{"compound": "PtNiSi", "space_group": "I-4m2", "system": "(100) surface, 9.7 Å film", "method": "DFT-PBE", "remark": "doubtful: it includes the strain energy of another functional's geometry", "γ_surf [J/m^2]": 1.48}
{"compound": "gallium aluminum phosphide (GaAl4P5)", "space_group": "R3m, rhombohedral", "system": "(11-20)-oriented surface, film 5.8 angstroms in thickness", "method": "MACE-MPA-0 (machine-learned potential)", "γ_surf [J/m^2]": 0.82}
{"compound": "intermetallic RuNi", "space_group": "P4/mmm, tetragonal", "system": "(101)-oriented surface, film 8.5 angstroms in thickness", "method": "DFT-PBEsol", "remark": "doubtful: it includes the strain energy of another functional's geometry", "γ_surf [J/m^2]": 2.39}
{"compound": "intermetallic NiFe", "space_group": "R-3m, rhombohedral", "system": "(11-20)-oriented surface, film 5.0 angstroms in thickness", "method": "DFT-r2SCAN", "remark": "doubtful: it includes the strain energy of another functional's geometry", "γ_surf [J/m^2]": 2.31}
{"compound": "rock-salt LuBi", "space_group": "Fm-3m", "system": "(001) surface, 12.3 Å film", "method": "PET-OMat-S (machine-learned potential)", "γ_surf [J/m^2]": 0.44}
{"compound": "magnesium mercury selenide (MgHgSe2)", "space_group": "R3m, rhombohedral", "system": "(11-20)-oriented surface, film 6.4 angstroms in thickness", "method": "DFT-r2SCAN", "γ_surf [J/m^2]": 0.38}
{"compound": "TiCoCuAl", "space_group": "P4mm", "system": "(110) surface, 7.9 Å film", "method": "r2SCAN+rVV10", "remark": "doubtful: it includes the strain energy of another functional's geometry", "γ_surf [J/m^2]": 2.05}
{"compound": "intermetallic Ni5CuAl6", "space_group": "Cmmm, orthorhombic", "system": "(010)-oriented surface, film 6.1 angstroms in thickness", "method": "EAM (force field)", "γ_surf [J/m^2]": 1.28}
{"compound": "Ge4S2SeTe", "space_group": "Cm, monoclinic", "system": "(010)-oriented surface, film 4.0 angstroms in thickness", "method": "DFT-PBEsol", "γ_surf [J/m^2]": 0.25}
{"compound": "Si2CGe", "space_group": "P3m1", "system": "(11-20) surface, 3.4 Å film", "method": "DFT-r2SCAN", "remark": "doubtful: it includes the strain energy of another functional's geometry", "γ_surf [J/m^2]": 0.42}
{"compound": "intermetallic CoPd", "space_group": "C2/m, monoclinic", "system": "(100)-oriented surface, film 4.4 angstroms in thickness", "method": "PET-OMat-S (machine-learned potential)", "γ_surf [J/m^2]": 1.54}
{"compound": "Na3PN2O6", "space_group": "Imm2, orthorhombic", "system": "(010)-oriented surface, film 15.7 angstroms in thickness", "method": "DFT-PBEsol", "γ_surf [J/m^2]": 0.19}
{"compound": "intermetallic NiCu2Al3", "space_group": "P-3m1, trigonal", "system": "(10-10)-oriented surface, film 14.3 angstroms in thickness", "method": "DFT-PBE", "remark": "doubtful: it includes the strain energy of another functional's geometry", "γ_surf [J/m^2]": 1.29}
{"compound": "stishovite (SiO2)", "space_group": "P42/mnm", "system": "(001) surface, 8.0 Å film", "method": "PBE+D3(BJ)", "remark": "doubtful: it includes the strain energy of another functional's geometry", "γ_surf [J/m^2]": 3.14, "measured": "SiO2 (phase not stated): mean surface energy 0.287 J/m² (surface free energy in vacuo)"}
{"compound": "zinc blende GaBi", "system": "(110)-oriented surface, film 9.1 angstroms in thickness", "method": "PBE+D3(BJ)", "remark": "doubtful: it includes the strain energy of another functional's geometry", "γ_surf [J/m^2]": 0.50}
{"compound": "tungsten chromium silicide (WCrSi4)", "space_group": "C2/m, monoclinic", "system": "(100)-oriented surface, film 3.8 angstroms in thickness", "method": "DFT-PBE", "remark": "doubtful: it includes the strain energy of another functional's geometry", "γ_surf [J/m^2]": 2.33}
{"compound": "vanadium manganese silicide (VMnSi4)", "space_group": "C2/m, monoclinic", "system": "(100)-oriented surface, film 3.8 angstroms in thickness", "method": "DFT-PBEsol", "γ_surf [J/m^2]": 2.34}
{"compound": "PtSTe", "space_group": "P3m1", "system": "(11-20) surface, 9.6 Å film", "method": "DFT (LDA)", "remark": "doubtful: it includes the strain energy of another functional's geometry", "γ_surf [J/m^2]": 1.20}
{"compound": "hafnium titanium silicide (HfTiSi2)", "space_group": "Pmn21, orthorhombic", "system": "(100)-oriented surface, film 3.7 angstroms in thickness", "method": "PW91", "remark": "doubtful: it includes the strain energy of another functional's geometry", "γ_surf [J/m^2]": 1.88}
{"compound": "iridium platinum silicide (IrPtSi2)", "space_group": "P21/m, monoclinic", "system": "(010)-oriented surface, film 7.1 angstroms in thickness", "method": "PET-OMAD-S (machine-learned potential)", "γ_surf [J/m^2]": 2.04}
{"compound": "tantalum tungsten nitride (TaW2N3)", "space_group": "P-6m2, hexagonal", "system": "(11-20)-oriented surface, film 4.4 angstroms in thickness", "method": "PET-OMat-S (machine-learned potential)", "γ_surf [J/m^2]": 2.06}
{"compound": "intermetallic RuIr", "space_group": "P-3m1, trigonal", "system": "(0001)-oriented surface, film 8.6 angstroms in thickness", "method": "DFT-PBEsol", "γ_surf [J/m^2]": 2.34}
{"compound": "BaAl2Te4", "space_group": "I422", "system": "(100) surface, 16.9 Å film", "method": "rev-vdW-DF2", "remark": "doubtful: it includes the strain energy of another functional's geometry", "γ_surf [J/m^2]": 0.31}
{"compound": "manganese vanadium oxide (MnVO4)", "space_group": "Cmmm, orthorhombic", "system": "(100)-oriented surface, film 9.4 angstroms in thickness", "method": "MACE-MPA-0 (machine-learned potential)", "γ_surf [J/m^2]": 0.82}
{"compound": "Sr4As2O", "space_group": "I4/mmm, tetragonal", "system": "(100)-oriented surface, film 9.7 angstroms in thickness", "method": "MACE-MPA-0 (machine-learned potential)", "γ_surf [J/m^2]": 0.59}
{"compound": "intermetallic Nb2Mn", "space_group": "P-3m1, trigonal", "system": "(0001)-oriented surface, film 5.7 angstroms in thickness", "method": "SevenNet-0 (machine-learned potential)", "γ_surf [J/m^2]": 2.33}
{"compound": "Pt2GeSi", "space_group": "P21/m, monoclinic", "system": "(010)-oriented surface, film 5.5 angstroms in thickness", "method": "PET-OMat-S (machine-learned potential)", "γ_surf [J/m^2]": 1.16}
{"compound": "w-BN", "space_group": "P63mc, hexagonal", "system": "(11-20)-oriented surface, film 7.6 angstroms in thickness", "method": "non-SCC DFTB+LJ (tight binding)", "γ_surf [J/m^2]": 1.46}
{"compound": "Ti2N2O", "space_group": "Cmc21", "system": "(010) surface, 6.0 Å film", "method": "DFT (LDA)", "remark": "doubtful: it includes the strain energy of another functional's geometry", "γ_surf [J/m^2]": 1.57}
{"compound": "tin lead silicide (Sn2PbSi)", "space_group": "P21/m, monoclinic", "system": "(010)-oriented surface, film 8.9 angstroms in thickness", "method": "r2SCAN+SOC", "remark": "doubtful: it includes the strain energy of another functional's geometry", "γ_surf [J/m^2]": 0.70}
{"compound": "GaAlPSb", "space_group": "R3m, rhombohedral", "system": "(11-20)-oriented surface, film 4.1 angstroms in thickness", "method": "DFT-PBEsol", "γ_surf [J/m^2]": 0.54}
{"compound": "Ge4Si3C", "space_group": "R3m, rhombohedral", "system": "(11-20)-oriented surface, film 9.4 angstroms in thickness", "method": "DFT-r2SCAN", "γ_surf [J/m^2]": 0.78}